(110)-oriented orthorhombic WSrO4 surface (No. 36), 11.2 Å film
functional: optB88-vdW
remark: doubtful: the cells may differ in a second way, such as a distortion that only some of them made, so their differences needn't come from the stated change
ionisation energy: 6.35 eV

(11-20)-oriented hexagonal ScRbTe2 surface (No. 194), 10.6 Å film
functional: GAM
remark: doubtful: it includes the strain energy of another functional's geometry
surface energy γ: 0.23 J m⁻²

rhombohedral W2PbK2O8 (No. 166)
functional: PBEsol
average volume per atom: 16.8 Å³/atom

tetragonal YGe2TaO8 (No. 119), Zr_Y, 1 in 4
functional: r2SCAN
unit-cell parameter a: 6.744 angstrom
lattice constant c: 6.239 angstrom
average distance from the impurity site to the 8 nearest atoms: 2.203 angstrom
change in average atomic volume: -0.639 %

D022 InPd3, Cu_Pd (site 1 of 2), 1 in 24
functional: r2SCAN
energy of substitution: 0.14 eV

trigonal Nb6Mg3O11 (No. 164), Ta_Nb, 1 in 12
functional: HSE06
remark: doubtful: it includes the strain energy of another functional's geometry
energy of substitution: 0.05 eV

(11-20)-oriented hexagonal CuPdLa2Ge2 surface (No. 187), 4.3 Å film
functional: optB88-vdW
work function φ: 3.64 eV

Cu8Ti2Pt (C2/m)
functional: optPBE-vdW
calculated energy gap: 0.00 eV

(010)-oriented orthorhombic Ni5Co surface (No. 65), 10.4 Å film
functional: optB88-vdW
density of states within about 0.2 eV of the Fermi energy: 1.393 states/eV per atom
spin polarization around the Fermi energy: -80.02 %
maximum site-projected spin moment: 1.663 μB

monoclinic Ba4C4BrCl (No. 5)
functional: r2SCAN
ρ: 4.338 g/cm³
mean distance to the closest neighbouring atom: 2.282 angstrom
unit-cell parameter a: 15.69 angstrom
b: 4.607 angstrom
lattice constant c: 7.719 angstrom
angle β between the conventional lattice vectors a and c: 102.1 degrees

orthorhombic Ga3ZnAu4Y2 (No. 21), Pd_Au (site 2 of 3), 1 in 12
functional: r2SCAN+rVV10
density of states within about 0.4 eV of the Fermi energy: 0.441 states/eV per atom

monoclinic YCa2SrSe4 (No. 10), neutral Sr_i, 32-atom cell, from the pure elements
functional: r2SCAN
ΔE_f: 4.42 eV

tetragonal Al2NiIr2MnZr2 (No. 115), neutral Al_Mn, 32-atom cell
functional: r2SCAN
density of states within about 0.4 eV of the Fermi energy: 0.420 states/eV per atom

tetragonal SnAl4GeTe2 (No. 82)
functional: MS2
remark: doubtful: it includes the strain energy of another functional's geometry
formation energy per atom: -0.19 eV/atom

orthorhombic In3RhMg2 (No. 51), neutral H_i, 24-atom cell, from the pure elements
functional: MACE-MPA-0 (machine-learned potential)
ΔE_f: 0.94 eV

Rb2CaMgBi2 (P-4m2), neutral Rb-on-Ca antisite, 24-atom cell
functional: PBEsol
total magnetization of the cell: 1 μB
maximum site-projected spin moment: 0.130 μB